Calculated properties

MgSc2HfS6 (space group R3)
functional: r2SCAN
average volume of magnesium atoms by Bader partitioning: 5.8 Å3
average volume of scandium atoms by Bader partitioning: 10.2 Å3
average volume of hafnium atoms by Bader partitioning: 12.3 Å3
average volume of sulfur atoms by Bader partitioning: 28.6 Å3

C12H18Cl2N2O2 (space group P-1)
functional: r²SCAN+rVV10
average volume of carbon atoms by Bader partitioning: 10.2 Å3
average volume of hydrogen atoms by Bader partitioning: 4.7 Å3
average volume of oxygen atoms by Bader partitioning: 20.5 Å3
average volume of nitrogen atoms by Bader partitioning: 10.9 Å3
average volume of chlorine atoms by Bader partitioning: 33.5 Å3

La5Co2Au (space group I4/mcm)
functional: r2SCAN
average volume of lanthanum atoms by Bader partitioning: 26.2 Å3
average volume of cobalt atoms by Bader partitioning: 23.6 Å3
average volume of gold atoms by Bader partitioning: 35.6 Å3

beta-AgVO3 (space group Cm)
functional: r2SCAN
average volume of silver atoms by Bader partitioning: 17.9 Å3
average volume of vanadium atoms by Bader partitioning: 6.7 Å3
average volume of oxygen atoms by Bader partitioning: 12.6 Å3

LaPdAl3 (space group Pnma)
functional: r2SCAN
average volume of lanthanum atoms by Bader partitioning: 23.7 Å3
average volume of palladium atoms by Bader partitioning: 31.9 Å3
average volume of aluminum atoms by Bader partitioning: 15.1 Å3

K2Hg2PtCl8 (space group C2/m)
functional: r²SCAN+rVV10
average volume of potassium atoms by Bader partitioning: 21.1 Å3
average volume of mercury atoms by Bader partitioning: 22.0 Å3
average volume of platinum atoms by Bader partitioning: 21.3 Å3
average volume of chlorine atoms by Bader partitioning: 28.6 Å3

Y2Ir3Ge5 (space group Ibam)
functional: r2SCAN
average volume of yttrium atoms by Bader partitioning: 15.3 Å3
average volume of iridium atoms by Bader partitioning: 22.5 Å3
average volume of germanium atoms by Bader partitioning: 16.3 Å3

WO3 (space group P21/c)
functional: r2SCAN
average volume of tungsten atoms by Bader partitioning: 9.0 Å3
average volume of oxygen atoms by Bader partitioning: 14.5 Å3

Ru2PdGa4 (space group I4/mmm)
functional: r2SCAN
average volume of ruthenium atoms by Bader partitioning: 17.9 Å3
average volume of palladium atoms by Bader partitioning: 17.0 Å3
average volume of gallium atoms by Bader partitioning: 13.3 Å3

Ba3Yb2O5Cl2 (space group I4/mmm)
functional: r2SCAN
average volume of barium atoms by Bader partitioning: 24.7 Å3
average volume of ytterbium atoms by Bader partitioning: 12.3 Å3
average volume of oxygen atoms by Bader partitioning: 15.3 Å3
average volume of chlorine atoms by Bader partitioning: 30.5 Å3

Hf2TaAu (space group P4/mmm)
functional: r2SCAN
average volume of hafnium atoms by Bader partitioning: 15.8 Å3
average volume of tantalum atoms by Bader partitioning: 22.4 Å3
average volume of gold atoms by Bader partitioning: 24.6 Å3

CsSc3(SeO3)2F6 (space group P-3m1)
functional: r2SCAN
average volume of cesium atoms by Bader partitioning: 37.7 Å3
average volume of scandium atoms by Bader partitioning: 8.3 Å3
average volume of selenium atoms by Bader partitioning: 16.5 Å3
average volume of oxygen atoms by Bader partitioning: 17.2 Å3
average volume of fluorine atoms by Bader partitioning: 16.0 Å3

Ag5SbO5 (space group C2/m)
functional: r2SCAN
average volume of silver atoms by Bader partitioning: 18.0 Å3
average volume of antimony atoms by Bader partitioning: 9.0 Å3
average volume of oxygen atoms by Bader partitioning: 11.7 Å3

Li4I3Br (space group Pmn21)
functional: r²SCAN+rVV10
average volume of lithium atoms by Bader partitioning: 4.1 Å3
average volume of iodine atoms by Bader partitioning: 58.2 Å3
average volume of bromine atoms by Bader partitioning: 47.5 Å3

FeNi2Pd6 (space group P-3)
functional: r2SCAN
average volume of iron atoms by Bader partitioning: 11.1 Å3
average volume of nickel atoms by Bader partitioning: 10.9 Å3
average volume of palladium atoms by Bader partitioning: 15.5 Å3

Tl4U3PuSe8 (space group R-3m)
functional: r²SCAN+rVV10
average volume of thallium atoms by Bader partitioning: 31.3 Å3
average volume of uranium atoms by Bader partitioning: 22.5 Å3
average volume of plutonium atoms by Bader partitioning: 22.1 Å3
average volume of selenium atoms by Bader partitioning: 33.1 Å3